Calculated properties

vdW-DF-C09 predicts that t-tellurium (at 6 GPa) has a lowest optical phonon at the zone centre (negative if imaginary) of 67.08 cm⁻¹.
PBE predicts that Cu2O [Pn-3m] (+1.5% uniaxial strain along [001]) has a lowest optical phonon at the zone centre (negative if imaginary) of 66.13 cm⁻¹.
PET-OMat-S (machine-learned potential) predicts that SrAl₂ZrO₆ [R32, no. 155] has a lowest optical phonon at the zone centre (negative if imaginary) of -228.2 cm⁻¹.
r2SCAN gives zinc blende boron phosphide [F-43m, no. 216] (+3% uniaxial strain along [111]) a lowest optical phonon at the zone centre (negative if imaginary) of 770.7 cm⁻¹.
SevenNet-l3i5 (machine-learned potential) predicts that SMoO₆ [P2₁/m, no. 11] has a lowest optical phonon at the zone centre (negative if imaginary) of -649.6 cm⁻¹.
PBE gives HfZrTiO6 [P3m1] a lowest optical phonon at the zone centre (negative if imaginary) of -182.6 cm⁻¹, a mean electronic relative permittivity of 6.888 and a long-wavelength refractive index (mean over directions) of 2.624.
MACE-MPA-0 (machine-learned potential) gives InBPSb [R3m, no. 160] (at 1.5 GPa) a lowest optical phonon at the zone centre (negative if imaginary) of 64.41 cm⁻¹.
MACE-MPA-0 (machine-learned potential) gives MgSnZn2O4 [Cm] a lowest optical phonon at the zone centre (negative if imaginary) of 46.58 cm⁻¹.
Stillinger-Weber (force field) predicts that ordered Cd₀.₅Hg₀.₅S [P3m1, no. 156] (+2.4% biaxial strain in the (10-10) plane) has a lowest optical phonon at the zone centre (negative if imaginary) of 72.85 cm⁻¹.
PBE gives TiSi₂O₆ [C2, no. 5] (+1.5% biaxial strain in the (001) plane, other dimensions held) a lowest optical phonon at the zone centre (negative if imaginary) of 71.38 cm⁻¹.
MACE-MPA-0 (machine-learned potential) predicts that TiBiFe₂O₆ [R3, no. 146] has a lowest optical phonon at the zone centre (negative if imaginary) of 103.7 cm⁻¹.
MACE-MPA-0 (machine-learned potential) gives Ba₂ZrFeO₆ [Fm-3m, no. 225] a lowest optical phonon at the zone centre (negative if imaginary) of 108.1 cm⁻¹.
LDA gives InBAs2 [P-4m2] (+4.5% biaxial strain in the (001) plane, other dimensions held) a lowest optical phonon at the zone centre (negative if imaginary) of 84.99 cm⁻¹.
optB88-vdW gives HfSiO4 [Cmmm] a lowest optical phonon at the zone centre (negative if imaginary) of 187.8 cm⁻¹.
MACE-MPA-0 (machine-learned potential) predicts that ordered PdNiGe₀.₅Si₁.₅ [Pm, no. 6] has a lowest optical phonon at the zone centre (negative if imaginary) of 102.9 cm⁻¹.
PET-MAD-S 1.6 (machine-learned potential) gives YSc₂InN₄ [I4/mmm, no. 139] (+2.25% uniaxial strain along [100]) a lowest optical phonon at the zone centre (negative if imaginary) of 117.2 cm⁻¹.
r2SCAN+rVV10 gives PbO (lead monoxide) [P4/nmm, no. 129] (on the lattice of SnO) a lowest optical phonon at the zone centre (negative if imaginary) of 98.68 cm⁻¹.
PBEsol predicts that ordered In₀.₅Al₀.₅As₀.₅Sb₀.₅ [P3m1, no. 156] (+1% uniaxial strain along [11-20]) has a lowest optical phonon at the zone centre (negative if imaginary) of 26.87 cm⁻¹.
MACE-MPA-0 (machine-learned potential) predicts that La₂CoNiS₆ [R-3, no. 148] has a lowest optical phonon at the zone centre (negative if imaginary) of 81.34 cm⁻¹.
PBEsol gives pyrochlore yttrium hafnate a lowest optical phonon at the zone centre (negative if imaginary) of 47.58 cm⁻¹.
RPBE predicts that TiLi₂Al [Fm-3m, no. 225] has a lowest optical phonon at the zone centre (negative if imaginary) of 231.1 cm⁻¹.
PET-OMat-S (machine-learned potential) predicts that TlMnLaMoO₆ [F-43m, no. 216] has a lowest optical phonon at the zone centre (negative if imaginary) of -202.3 cm⁻¹.
PET-OMat-S (machine-learned potential) predicts that GaAlNSb [R3m, no. 160] has a lowest optical phonon at the zone centre (negative if imaginary) of -26.44 cm⁻¹.
PET-MAD-S 1.6 (machine-learned potential) predicts that ordered InTe₀.₅S₀.₅ [Fmmm, no. 69] has a lowest optical phonon at the zone centre (negative if imaginary) of -44.79 cm⁻¹.